Q: What does r2SCAN give for Hf₂FeAs₂ (P6₃/mmc, hexagonal)?
A: The largest atomic moment is 1.54 μB, the magnetisation is 0.00 T, the size of the spin polarisation at Fermi level is 0.00 % and the lead of parallel spins over the best other order is -68 meV per magnetic atom.

Q: What does r2SCAN give for GaSi (F4̄3m, cubic)?
A: The volume is 21.9 Å³/atom.

Q: What does HSE06 give for Ca2MgCdAs2I2 (P3m1)?
A: The calculated band gap is 2.02 eV.

Task: estimate the r2SCAN+rVV10 result for Co₂CrGe (Fm3̄m, cubic).
Answer: volume 11.4 Å³/atom